{"formula": "trigonal Cs2I6LiV", "sg": "P-3m1", "xc": "r2SCAN+rVV10", "ρ [g/cm3]": 4.70, "energy relative to competing phases [meV/atom]": -6, "cohesive energy (E_coh) [eV per atom]": 2.99}
{"formula": "triclinic Ca2Fe3O7", "sg": "P-1", "xc": "r²SCAN", "formation enthalpy [eV per atom]": -2.15}